When the band of the Hf-N stretch of N bonded to two C and Hf (mixed with the skeletal bend at N bonded to two C and Hf; N-C stretch of CH2 bonded to C and N; the lower in wavenumber of 2 such; 2 modes per cell) at the reacting site before the step O-H* + O-Hf(NEtMe)3* → (O)2Hf(NEtMe)2* + HNEtMe (earlier: Hf(NEtMe)4 binds at O-H and loses NEtMe as HNEtMe) on amorphous SiO2 with 4.1 OH per nm² (1.5 nm² cell) is calculated with PBEsol (remark: not checked against measurements; one small patch, and a learned potential made the glass; rough, from few k-points), the in-plane infrared intensity I_x + I_y per cell is 59 km/mol.